{"compound": "hexagonal Lu₅Rh₃", "space_group": "P6₃/mcm", "method": "r2SCAN", "atomic volume [Å3/atom]": 21.5}
{"compound": "orthorhombic BaCa₂Cu", "space_group": "Cmcm", "method": "r2SCAN", "perceptual lightness L*": 84, "CIELAB red-green coordinate a*": -4, "color parameter b*": 9, "CIELAB chroma C*": 10}
{"compound": "hexagonal Mn₃FeO₈", "space_group": "P6₃mc", "method": "r2SCAN+U", "ab-plane effective electron mass [m_0]": 6.3, "conduction-band effective mass along c [m_0]": 36}
{"compound": "NiClF2", "space_group": "R-3m", "method": "r2SCAN+U+rVV10", "site-projected magnetic moment of Ni [μB]": 1.74, "site-projected magnetic moment of Cl [μB]": -0.51, "site-projected magnetic moment of F [μB]": 0.10}
{"compound": "rhombohedral PbY₂CdO₆", "space_group": "R3", "method": "r2SCAN", "atomic volume [Å3/atom]": 14.4}
{"compound": "monoclinic La₂SiO₄(CN₂)", "space_group": "P2₁/c", "method": "r2SCAN", "shear modulus [GPa]": 43.7, "Young's modulus [GPa]": 114, "Poisson's coefficient ν": 0.30, "crystal density [g cm⁻³]": 5.06, "bulk modulus (K) [GPa]": 93.8, "AU": 0.63}
{"compound": "orthorhombic La₆RuZn₅", "space_group": "Immm", "method": "r2SCAN", "electronic DOS at the Fermi energy [per eV per atom]": 0.75}
{"compound": "triclinic Rb₂LiNp₃S₈", "space_group": "P1", "method": "HSE06", "calculated band gap [eV]": 1.38}
{"compound": "trigonal Tl₃MgCd₂F₉", "space_group": "P-3m1", "method": "r2SCAN shifted to the HSE06 gap", "n∞": 1.76, "high-frequency relative permittivity": 3.11, "refractive index n (λ = 589 nm)": 1.80, "birefringence Δn at long wavelengths": 0.001, "birefringence (λ = 589 nm)": 0.001, "Abbe number": 34}
{"compound": "KMn(SeO4)2", "space_group": "P-1", "method": "r2SCAN", "bulk modulus B [GPa]": 32}
{"compound": "orthorhombic ZrPS", "space_group": "Immm", "method": "r2SCAN", "perceptual lightness L*": 68, "CIELAB red-green coordinate a*": -1, "color parameter b*": -6, "CIELAB chroma C*": 6}
{"compound": "Mg4RhCu", "space_group": "P4/mmm", "method": "r2SCAN", "interband ε2 at 0.5 eV": 25, "interband ε2 at 0.75 eV": 28, "interband ε2 at 1 eV": 27, "interband ε2 at 1.25 eV": 28, "interband ε2 at 1.5 eV": 25, "interband ε2 at 2 eV": 16}
{"compound": "HfNi6Si4", "space_group": "P-6m2", "method": "r2SCAN", "mean imaginary part of the interband dielectric function from 800 to 2500 nm": 30}
{"compound": "orthorhombic VMoNiIr", "space_group": "Pmmm", "method": "r2SCAN", "elastic stiffness C11 [GPa]": 348, "elastic stiffness C12 [GPa]": 254, "elastic stiffness C13 [GPa]": 204, "elastic stiffness C22 [GPa]": 383, "elastic stiffness C23 [GPa]": 200, "elastic stiffness C33 [GPa]": 459}
{"compound": "orthorhombic ZrRh₅", "space_group": "Cmmm", "method": "r2SCAN", "remark": "metallic, and in good metals electrons carry most of the heat", "Pugh's ductility index (B/G)": 2.00, "longitudinal sound velocity vL [km/s]": 5.94, "shear wave velocity [km/s]": 3.25, "mean sound velocity vm [km/s]": 3.63, "Debye temperature θD [K]": 440, "minimum lattice thermal conductivity κ_min [W m-1 K-1]": 1.2}
{"compound": "tetragonal CuAl₄", "space_group": "I4/m", "method": "r2SCAN", "remark": "metallic, and in good metals electrons carry most of the heat", "Pugh's ductility index (B/G)": 2.24, "longitudinal sound velocity vL [km/s]": 6.58, "shear wave velocity [km/s]": 3.48, "mean sound velocity vm [km/s]": 3.89, "Debye temperature θD [K]": 470, "minimum lattice thermal conductivity κ_min [W m-1 K-1]": 1.2}
{"compound": "trigonal PdGeF₆", "space_group": "P-31c", "method": "r2SCAN", "Néel temperature [K]": 9.5, "mean-field ordering temperature [K]": 13, "paramagnetic Curie–Weiss temperature [K]": -11, "spin wave (SW) bandwidth WSW [meV]": 3.5, "highest magnon speed [km/s]": 2.1, "spin-wave velocity along the slowest direction [km/s]": 1.0}
{"compound": "orthorhombic Ti₂Ta₂NbB₆", "space_group": "Cmmm", "method": "r2SCAN", "2p orbital population per B atom (occupied states)": 2.5, "occupied B 2p band center relative to the Fermi level [eV]": -4.57}
{"compound": "Cu2Ge", "space_group": "P-62m", "method": "r2SCAN", "electronic DOS at the Fermi energy [per eV per atom]": 0.27}
{"compound": "orthorhombic Sr₃Au₁₁", "space_group": "Immm", "method": "r2SCAN", "plasma energy [eV]": 3.99, "RMS Fermi velocity [×10⁵ m/s]": 7.43, "ρ0λ product [×10⁻¹⁶ Ω m²]": 24.9, "minimum plasma frequency [eV]": 3.41, "maximum plasma energy ħω_p [eV]": 4.90, "resistivity–mean free path product along the best axis [×10⁻¹⁶ Ω m²]": 17.1}
{"compound": "tetragonal Sc₂Ru₅GeSi₂", "space_group": "P4/mbm", "method": "r2SCAN", "principal EFG component Vzz at the Sc site [×10²¹ V/m²]": -3.02, "(Vxx − Vyy)/Vzz at the Sc site": 0.00, "Sc NQCC (absolute value) [MHz]": 16.1, "highest ν_NQR(Sc) [MHz]": 3.45, "principal EFG component Vzz at the Ge site [×10²¹ V/m²]": 7.79, "(Vxx − Vyy)/Vzz at the Ge site": 0.00}
{"compound": "orthorhombic BaLaCuTeS₂", "space_group": "Cmcm", "method": "r2SCAN+rVV10", "E_hull [meV/atom]": 66, "atomisation energy per atom [eV atom⁻¹]": 5.01, "crystal density [g cm⁻³]": 5.03, "heat of formation with spin-orbit effects included [eV atom⁻¹]": -1.799}
{"compound": "tetragonal Sr₂Ag₄GaSn₃", "space_group": "P-4m2", "method": "r2SCAN", "bare intraband plasma frequency ħω_p [eV]": 5.24, "unscreened plasma energy (minimum over polarisation directions) [eV]": 4.59, "lowest plasmon excitation energy [eV]": 11.45, "quasi-static Q_LSPR (−ε1/ε2) at 633 nm": 1.1, "solar-weighted absorptance of an optically thick sample [%]": 34, "light transmittance τv of a 10 nm layer [%]": 50}
{"compound": "Sr4Au3Al", "space_group": "Pmm2", "method": "r2SCAN", "atomic volume [Å3/atom]": 30.4}
{"compound": "SrMgZn10", "space_group": "Pmmm", "method": "r2SCAN", "worst-axis ρ0λ [×10⁻¹⁶ Ω m²]": 16.8}
{"compound": "trigonal Zr₃IBr₇", "space_group": "P3m1", "method": "r2SCAN+rVV10", "hole eff. mass (ab plane) [m_0]": 35, "hole effective mass along [001] [m_0]": 8.5}
{"compound": "RbTlPbF6", "space_group": "P312", "method": "r2SCAN", "hole eff. mass (ab plane) [m_0]": 4.8}
{"compound": "tetragonal Sr₂Au₄ZnAl₃", "space_group": "P-4m2", "method": "r2SCAN", "principal EFG component Vzz at the Sr site [×10²¹ V/m²]": 1.38, "(Vxx − Vyy)/Vzz at the Sr site": 0.87, "Sr NQCC (absolute value) [MHz]": 10.2, "highest ν_NQR(Sr) [MHz]": 1.59, "principal EFG component Vzz at the Zn site [×10²¹ V/m²]": 3.85, "(Vxx − Vyy)/Vzz at the Zn site": 0.00}
{"compound": "triclinic C₁₄H₁₅N₃", "space_group": "P-1", "method": "r2SCAN+rVV10", "effective mass of holes in a direction inclined at 12° to [01−1] [m_0]": 2.3, "mh* (24° from a) [m_0]": 3.9}
{"compound": "monoclinic C₄H₁₀Cl₄HfSe₂", "space_group": "P2₁", "method": "r2SCAN+SOC", "spin-splitting energy ΔE (VB) [meV]": 1, "conduction band spin-splitting energy [meV]": 22, "coefficient α of the linear-in-k spin splitting in the conduction band [eV Å]": 0.13}
{"compound": "cubic TaFe₄Sn", "space_group": "F-43m", "method": "r2SCAN", "average Bader volume per Ta atom [Å^3]": 15.7, "average Bader volume per Fe atom [Å^3]": 12.4, "average Bader volume per Sn atom [Å^3]": 18.5}
{"compound": "monoclinic BiMnSn₂Te₅", "space_group": "P2₁", "method": "r2SCAN+rVV10", "magnitude of the Mn spin magnetic moment with spin-orbit coupling [μB]": 3.92}